Computed values

| Compound | Symmetry | Case | Functional | Remark | Formation energy per atom [eV/atom] |
|---|---|---|---|---|---|
| HfY4C5 | No. 87 | - | GAM | - | 0.42 |
| Nb8Ge | No. 69 | - | GGA-PBEsol | - | -0.08 |
| ZrInAgTe3 | No. 11 | - | PET-OMat-S (machine-learned potential) | - | -0.54 |
| BaSr4Nb4O15 | P3m1 | - | r²SCAN | - | -3.26 |
| InGe6Te8 | No. 148 | - | MACE-MPA-0 (machine-learned potential) | doubtful: it includes the strain energy of another functional's geometry | -0.07 |
| Bi2Sb3GaTe9 | No. 8 | ultrathin sheet, number of layers: 1 | rVV10 | - | -0.06 |
| ZrLaSbO6 | No. 149 | - | r2SCAN+D3(BJ)-ATM | - | -2.95 |
| HfZr2AlC | Cmc21 | - | GGA-PBEsol | - | -0.64 |
| Mn5Fe2Ni3 | Cmmm | - | SevenNet-0 (machine-learned potential) | - | -0.01 |
| Mg5RhIn2 | Amm2 | - | SCAN+rVV10 | doubtful: it includes the strain energy of another functional's geometry | -0.28 |
| Ir3NbRu6Cu6 | No. 156 | - | GGA-PBEsol | - | 0.09 |
| Hg2Zn3Se2Te3 | No. 8 | - | PET-OMAD-S (machine-learned potential) | - | -0.35 |
| NbTiHf2N4 | No. 119 | - | r2SCAN+SOC | doubtful: it includes the strain energy of another functional's geometry | -1.70 |
| TiNi2Cu | P4/mmm | - | MACE-MPA-0 (machine-learned potential) | - | -0.28 |
| AgCuBeCl4 | No. 82 | - | r²SCAN | - | -1.03 |
| PdCaGe | No. 14 | - | r2SCAN+rVV10 | - | -0.82 |